compound & system & method & remark & result \\
\hline
non-crystalline InGaZnO$_4$ & O atom (neighbours Ga at 1.82 Å (which has 4 O), Zn at 2.02 Å (5 O), In at 2.10 Å (6 O)), quenched, defect-free, sample ID 5, 1 eV broadening applied, energy calibrant: measured ZnO peak & LAK with a full core hole on r2SCAN geometries & such values missed their lab check; a learned potential made the glass & onset of the O K-edge absorption (where the cross-section reaches 0.25 Mb) 531.67 eV; centroid of the O K-edge absorption (over 528 to 548 eV) 538.48 eV; peak energy of the O K-edge absorption (1st of 3 peaks) 533.6 eV; peak energy of the O K-edge absorption (2nd of 3 peaks) 538.9 eV; peak energy of the O K-edge absorption (3rd of 3 peaks) 543.0 eV \\
non-crystalline Ga$_2$O$_3$ & O atom (neighbours Ga at 1.86 Å (which has 4 O), Ga at 1.88 Å (4 O), Ga at 1.94 Å (6 O)), quenched, defect-free, sample ID 2, 1 eV broadening applied, energy calibrant: measured ZnO peak & r2SCAN with half a core hole & such values missed their lab check; a learned potential made the glass & onset of the O K-edge absorption (where the cross-section reaches 0.25 Mb) 533.13 eV; centroid of the O K-edge absorption (over 528 to 548 eV) 539.38 eV; peak energy of the O K-edge absorption (1st of 3 peaks) 536.2 eV; peak energy of the O K-edge absorption (2nd of 3 peaks) 538.5 eV; peak energy of the O K-edge absorption (3rd of 3 peaks) 546.8 eV \\
amorphous phase of In-Ga-Zn-O with 4:1:1 cation stoichiometry & O atom (neighbours Zn at 2.02 Å (which has 5 O), In at 2.15 Å (6 O), In at 2.17 Å (6 O), In at 2.20 Å (5 O)), defect-free quenched model 4 in its rearranged, lower-energy state, convolved with a 1 eV broadening function, energy axis calibrated on the observed ZnO peak & LAK with a full core hole on r2SCAN geometries & such values missed their lab check; a learned potential made the glass & onset of the O K-edge absorption (where the cross-section reaches 0.25 Mb) 531.99 eV; centroid of the O K-edge absorption (over 528 to 548 eV) 538.42 eV; peak energy of the O K-edge absorption (1st of 2 peaks) 534.8 eV; peak energy of the O K-edge absorption (2nd of 2 peaks) 537.1 eV \\
amorphous phase of In-Ga-Zn-O with 3:1:2 cation stoichiometry & O atom (neighbours Zn at 1.98 Å (which has 4 O), In at 2.13 Å (6 O), In at 2.19 Å (6 O), In at 2.23 Å (5 O)), quenched, defect-free, sample ID 2, 1 eV broadening applied, energy calibrant: measured ZnO peak & r2SCAN with a full core hole & such values missed their lab check; a learned potential made the glass & onset of the O K-edge absorption (where the cross-section reaches 0.25 Mb) 532.10 eV; centroid of the O K-edge absorption (over 528 to 548 eV) 538.21 eV; peak energy of the O K-edge absorption (1st of 4 peaks) 533.6 eV; peak energy of the O K-edge absorption (2nd of 4 peaks) 535.4 eV; peak energy of the O K-edge absorption (3rd of 4 peaks) 537.0 eV; peak energy of the O K-edge absorption (4th of 4 peaks) 539.2 eV \\
amorphous phase of In-Ga-Zn-O with 2:1:2 cation stoichiometry & hydroxyl's O at interstitial H (charge +1) & r2SCAN with half a core hole & such values missed their lab check; a learned potential made the glass; some sites aren't minima in HSE06; some sites include a lasting rearrangement of the glass & onset of the O K-edge absorption (where the cross-section reaches 0.25 Mb, with 1 eV broadening, calibrated to ZnO's measured peak, mean over 14 sites) 533.48 eV; onset of the O K-edge absorption (where the cross-section reaches 0.25 Mb, with 1 eV broadening, calibrated to ZnO's measured peak, lowest of 14 sites) 532.52 eV; onset of the O K-edge absorption (where the cross-section reaches 0.25 Mb, with 1 eV broadening, calibrated to ZnO's measured peak, highest of 14 sites) 534.80 eV; scatter (1σ) of the onset of the O K-edge absorption (over 14 sites) 0.68 eV; onset of the O K-edge absorption (where the cross-section reaches 0.25 Mb, with 1 eV broadening, calibrated to ZnO's measured peak, mean over the 3 sites where it's bonded to 2 In and 1 Zn) 532.84 eV; onset of the O K-edge absorption (where the cross-section reaches 0.25 Mb, with 1 eV broadening, calibrated to ZnO's measured peak, mean over the 3 sites where it's bonded to 1 In and 1 Zn) 533.39 eV \\
amorphous phase of In-Ga-Zn-O with 1:2:1 cation stoichiometry & O atom (neighbours Ga at 1.86 Å (which has 4 O), In at 2.16 Å (6 O), In at 2.17 Å (6 O)), quenched, defect-free, sample ID 3, 1 eV broadening applied, energy calibrant: measured ZnO peak & r2SCAN with a full core hole & such values missed their lab check; a learned potential made the glass & onset of the O K-edge absorption (where the cross-section reaches 0.25 Mb) 532.07 eV; centroid of the O K-edge absorption (over 528 to 548 eV) 538.46 eV; peak energy of the O K-edge absorption (1st of 4 peaks) 533.7 eV; peak energy of the O K-edge absorption (2nd of 4 peaks) 534.9 eV; peak energy of the O K-edge absorption (3rd of 4 peaks) 538.6 eV; peak energy of the O K-edge absorption (4th of 4 peaks) 544.8 eV \\
amorphous In-Ga oxide (In:Ga = 1:1) & O atom (neighbours Ga at 1.81 Å (which has 4 O), Ga at 1.83 Å (4 O), In at 2.19 Å (6 O); 1.63 Å from the defect) at an O vacancy (charge +2; the missing O was bonded to 1 In and 3 Ga; nearest metals In at 2.0 Å, Ga at 2.3 Å, Ga at 2.5 Å, Ga at 2.6 Å and Ga at 2.9 Å), 1 eV broadening, energy scale calibrated to ZnO's measured peak & LAK with a full core hole on r2SCAN geometries & such values missed their lab check; a learned potential made the glass & onset of the O K-edge absorption (where the cross-section reaches 0.25 Mb) 532.16 eV; centroid of the O K-edge absorption (over 528 to 548 eV) 539.22 eV; peak energy of the O K-edge absorption (1st of 6 peaks) 533.7 eV; peak energy of the O K-edge absorption (2nd of 6 peaks) 535.1 eV; peak energy of the O K-edge absorption (3rd of 6 peaks) 537.0 eV; peak energy of the O K-edge absorption (4th of 6 peaks) 541.4 eV \\
amorphous oxide of In and Ga in the atomic ratio 3:1 & O atom (neighbours Ga at 1.91 Å (which has 4 O), Ga at 1.98 Å (4 O), In at 2.23 Å (5 O), In at 2.27 Å (5 O)), quenched, defect-free, sample ID 1, 1 eV broadening applied, energy calibrant: measured ZnO peak & LAK with a full core hole on r2SCAN geometries & such values missed their lab check; a learned potential made the glass & onset of the O K-edge absorption (where the cross-section reaches 0.25 Mb) 532.61 eV; centroid of the O K-edge absorption (over 528 to 548 eV) 538.32 eV; peak energy of the O K-edge absorption (1st of 2 peaks) 534.9 eV; peak energy of the O K-edge absorption (2nd of 2 peaks) 538.4 eV \\
non-crystalline In$_2$O$_3$ & O atom (neighbours In at 2.14 Å (which has 6 O), In at 2.21 Å (6 O), In at 2.31 Å (6 O), In at 2.31 Å (6 O)), quenched, defect-free, sample ID 3, 1 eV broadening applied, energy calibrant: measured ZnO peak & r2SCAN with a full core hole & such values missed their lab check; a learned potential made the glass & onset of the O K-edge absorption (where the cross-section reaches 0.25 Mb) 531.26 eV; centroid of the O K-edge absorption (over 528 to 548 eV) 538.14 eV; peak energy of the O K-edge absorption (1st of 3 peaks) 532.9 eV; peak energy of the O K-edge absorption (2nd of 3 peaks) 537.4 eV; peak energy of the O K-edge absorption (3rd of 3 peaks) 542.7 eV \\
amorphous phase of In-Ga-Zn-O with 1:3:6 cation stoichiometry & O atom (neighbours Ga at 1.90 Å (which has 4 O), Zn at 1.99 Å (4 O), Zn at 2.05 Å (5 O), Zn at 2.21 Å (4 O)), quenched, defect-free, sample ID 3, 1 eV broadening applied, energy calibrant: measured ZnO peak & r2SCAN with half a core hole & such values missed their lab check; a learned potential made the glass & onset of the O K-edge absorption (where the cross-section reaches 0.25 Mb) 532.20 eV; centroid of the O K-edge absorption (over 528 to 548 eV) 538.92 eV; peak energy of the O K-edge absorption (1st of 4 peaks) 534.8 eV; peak energy of the O K-edge absorption (2nd of 4 peaks) 539.0 eV; peak energy of the O K-edge absorption (3rd of 4 peaks) 542.2 eV; peak energy of the O K-edge absorption (4th of 4 peaks) 544.8 eV \\
amorphous phase of In-Ga-Zn-O with 10:1:1 cation stoichiometry & O atom (of those within 4 Å) whose 1s level changes most at an O vacancy (charge 0) & LAK with a full core hole on r2SCAN geometries & such values missed their lab check; a learned potential made the glass; most sites may ionize in a larger cell; some sites include a lasting rearrangement of the glass & onset of the O K-edge absorption (where the cross-section reaches 0.25 Mb, with 1 eV broadening, calibrated to ZnO's measured peak, mean over 14 sites) 531.21 eV; onset of the O K-edge absorption (where the cross-section reaches 0.25 Mb, with 1 eV broadening, calibrated to ZnO's measured peak, lowest of 14 sites) 530.84 eV; onset of the O K-edge absorption (where the cross-section reaches 0.25 Mb, with 1 eV broadening, calibrated to ZnO's measured peak, highest of 14 sites) 531.50 eV; scatter (1σ) of the onset of the O K-edge absorption (over 14 sites) 0.19 eV; onset of the O K-edge absorption (where the cross-section reaches 0.25 Mb, with 1 eV broadening, calibrated to ZnO's measured peak, mean over the 3 sites where it's bonded to 2 In and 1 Ga) 531.27 eV; onset of the O K-edge absorption (where the cross-section reaches 0.25 Mb, with 1 eV broadening, calibrated to ZnO's measured peak, mean over the 5 sites where it's bonded to 4 In) 531.12 eV \\
amorphous phase of In-Ga-Zn-O with 5:1:6 cation stoichiometry & O atom (of a hydroxyl; neighbours In at 2.15 Å (which has 5 O), In at 2.20 Å (6 O), Zn at 2.27 Å (5 O); H at 0.973 Å; 0.97 Å from the defect) at interstitial H (charge +1; as a hydroxyl; nearest metals Zn at 2.3 Å, In at 2.4 Å, In at 2.5 Å, Zn at 2.6 Å and In at 3.0 Å), 1 eV broadening applied, energy calibrant: measured ZnO peak & r2SCAN with half a core hole & such values missed their lab check; a learned potential made the glass & onset of the O K-edge absorption (where the cross-section reaches 0.25 Mb) 533.51 eV; centroid of the O K-edge absorption (over 528 to 548 eV) 539.80 eV; peak energy of the O K-edge absorption (1st of 2 peaks) 537.1 eV; peak energy of the O K-edge absorption (2nd of 2 peaks) 539.4 eV \\
amorphous In-Ga-Zn oxide (In:Ga:Zn = 1:1:4) & O atom (neighbours Ga at 1.91 Å (which has 4 O), Zn at 1.93 Å (4 O), Zn at 1.95 Å (4 O), Zn at 2.00 Å (3 O)), defect-free, quenched sample 1, 1 eV broadening, energy scale calibrated to ZnO's measured peak & LAK with a full core hole on r2SCAN geometries & such values missed their lab check; a learned potential made the glass & onset of the O K-edge absorption (where the cross-section reaches 0.25 Mb) 532.83 eV; centroid of the O K-edge absorption (over 528 to 548 eV) 538.76 eV; peak energy of the O K-edge absorption (1st of 4 peaks) 534.9 eV; peak energy of the O K-edge absorption (2nd of 4 peaks) 537.1 eV; peak energy of the O K-edge absorption (3rd of 4 peaks) 538.6 eV; peak energy of the O K-edge absorption (4th of 4 peaks) 545.2 eV \\
amorphous oxide of In and Zn in the atomic ratio 1:1 & O atom (neighbours Zn at 1.93 Å (which has 4 O), In at 2.04 Å (5 O), In at 2.13 Å (6 O)), quenched, defect-free, sample ID 1, 1 eV broadening applied, energy calibrant: measured ZnO peak & r2SCAN with half a core hole & such values missed their lab check; a learned potential made the glass & onset of the O K-edge absorption (where the cross-section reaches 0.25 Mb) 531.22 eV; centroid of the O K-edge absorption (over 528 to 548 eV) 538.47 eV; peak energy of the O K-edge absorption (1st of 4 peaks) 533.0 eV; peak energy of the O K-edge absorption (2nd of 4 peaks) 534.6 eV; peak energy of the O K-edge absorption (3rd of 4 peaks) 538.5 eV; peak energy of the O K-edge absorption (4th of 4 peaks) 547.3 eV \\
amorphous phase of In-Ga-Zn-O with 3:1:1 cation stoichiometry & O atom (neighbours In at 2.10 Å (which has 5 O), In at 2.12 Å (6 O), In at 2.12 Å (5 O); 2.23 Å from the defect) at an O vacancy (charge +2; the missing O was bonded to 3 In; nearest metals In at 2.2 Å, In at 2.2 Å, In at 2.7 Å, In at 3.4 Å and In at 3.6 Å), 1 eV broadening applied, energy calibrant: measured ZnO peak & r2SCAN with half a core hole & such values missed their lab check; a learned potential made the glass; includes a lasting rearrangement of the glass & onset of the O K-edge absorption (where the cross-section reaches 0.25 Mb) 531.31 eV; centroid of the O K-edge absorption (over 528 to 548 eV) 538.14 eV; peak energy of the O K-edge absorption (1st of 3 peaks) 533.3 eV; peak energy of the O K-edge absorption (2nd of 3 peaks) 536.2 eV; peak energy of the O K-edge absorption (3rd of 3 peaks) 539.7 eV \\
amorphous phase of In-Ga-Zn-O with 4:2:3 cation stoichiometry & O atom (of a hydroxyl; neighbours Zn at 1.89 Å (which has 4 O), Zn at 1.93 Å (4 O); H at 0.977 Å; 0.98 Å from the defect) at interstitial H (charge +1; as a hydroxyl; nearest metals Zn at 2.4 Å, Zn at 2.5 Å, Zn at 2.6 Å, In at 2.8 Å and In at 3.6 Å), 1 eV broadening applied, energy calibrant: measured ZnO peak & r2SCAN with half a core hole & such values missed their lab check; a learned potential made the glass; includes a lasting rearrangement of the glass & onset of the O K-edge absorption (where the cross-section reaches 0.25 Mb) 533.79 eV; centroid of the O K-edge absorption (over 528 to 548 eV) 540.26 eV; peak energy of the O K-edge absorption (1st of 2 peaks) 538.7 eV; peak energy of the O K-edge absorption (2nd of 2 peaks) 544.1 eV \\
amorphous phase of In-Ga-Zn-O with 1:1:2 cation stoichiometry & O atom (of a hydroxyl; neighbours Zn at 1.93 Å (which has 4 O), Zn at 2.05 Å (5 O), Zn at 2.06 Å (4 O); H at 0.984 Å; 0.98 Å from the defect) at interstitial H (charge +1; as a hydroxyl; nearest metals Zn at 2.3 Å, Zn at 2.6 Å, Zn at 2.6 Å, In at 2.7 Å and In at 2.8 Å), 1 eV broadening applied, energy calibrant: measured ZnO peak & r2SCAN with a full core hole & such values missed their lab check; a learned potential made the glass & onset of the O K-edge absorption (where the cross-section reaches 0.25 Mb) 533.87 eV; centroid of the O K-edge absorption (over 528 to 548 eV) 539.70 eV; peak energy of the O K-edge absorption (the only peak) 538.7 eV \\
amorphous In-Ga-Zn oxide (In:Ga:Zn = 5:1:3) & O atom (neighbours Zn at 1.96 Å (which has 4 O), In at 2.17 Å (6 O), In at 2.26 Å (6 O), In at 2.28 Å (6 O)), defect-free, quenched sample 1, 1 eV broadening, energy scale calibrated to ZnO's measured peak & LAK with a full core hole on r2SCAN geometries & such values missed their lab check; a learned potential made the glass & onset of the O K-edge absorption (where the cross-section reaches 0.25 Mb) 531.76 eV; centroid of the O K-edge absorption (over 528 to 548 eV) 538.12 eV; peak energy of the O K-edge absorption (1st of 3 peaks) 533.6 eV; peak energy of the O K-edge absorption (2nd of 3 peaks) 538.7 eV; peak energy of the O K-edge absorption (3rd of 3 peaks) 542.6 eV \\
amorphous phase of In-Ga-Zn-O with 2:1:1 cation stoichiometry & O atom (neighbours In at 2.08 Å (which has 6 O), In at 2.15 Å (4 O), In at 2.15 Å (5 O), In at 2.57 Å (5 O); 3.49 Å from the defect) at an O vacancy (charge 0; the missing O was bonded to 4 In; nearest metals In at 1.9 Å, In at 2.2 Å, In at 2.6 Å, In at 2.7 Å and Zn at 3.2 Å), 1 eV broadening applied, energy calibrant: measured ZnO peak & r2SCAN with half a core hole & such values missed their lab check; a learned potential made the glass & onset of the O K-edge absorption (where the cross-section reaches 0.25 Mb) 531.14 eV; centroid of the O K-edge absorption (over 528 to 548 eV) 538.43 eV; peak energy of the O K-edge absorption (1st of 2 peaks) 533.5 eV; peak energy of the O K-edge absorption (2nd of 2 peaks) 539.3 eV \\
amorphous phase of In-Ga-Zn-O with 2:2:1 cation stoichiometry & O atom (neighbours Zn at 1.98 Å (which has 4 O), In at 2.11 Å (5 O), Zn at 2.12 Å (5 O), In at 2.27 Å (6 O)), quenched, defect-free, sample ID 4, 1 eV broadening applied, energy calibrant: measured ZnO peak & r2SCAN with a full core hole & such values missed their lab check; a learned potential made the glass & onset of the O K-edge absorption (where the cross-section reaches 0.25 Mb) 531.38 eV; centroid of the O K-edge absorption (over 528 to 548 eV) 538.63 eV; peak energy of the O K-edge absorption (1st of 3 peaks) 534.2 eV; peak energy of the O K-edge absorption (2nd of 3 peaks) 537.4 eV; peak energy of the O K-edge absorption (3rd of 3 peaks) 542.9 eV \\
amorphous phase of In-Ga-Zn-O with 1:3:2 cation stoichiometry & O atom (neighbours Ga at 1.81 Å (which has 4 O), Zn at 2.01 Å (4 O), In at 2.17 Å (6 O)), quenched, defect-free, sample ID 1, 1 eV broadening applied, energy calibrant: measured ZnO peak & r2SCAN with half a core hole & such values missed their lab check; a learned potential made the glass & onset of the O K-edge absorption (where the cross-section reaches 0.25 Mb) 531.31 eV; centroid of the O K-edge absorption (over 528 to 548 eV) 539.01 eV; peak energy of the O K-edge absorption (1st of 3 peaks) 533.6 eV; peak energy of the O K-edge absorption (2nd of 3 peaks) 535.9 eV; peak energy of the O K-edge absorption (3rd of 3 peaks) 540.6 eV \\